First-principles data

| formula | symmetry | system | theory | result |
|---|---|---|---|---|
| Mg2CdTe3 | Cmc21 | (100) surface | r2SCAN | E_surf 0.30 J m⁻² |
| Zn2SiS4 | I-42m, tetragonal | - | r2SCAN+rVV10 | elastic shear modulus 29 GPa; E-modulus 74 GPa |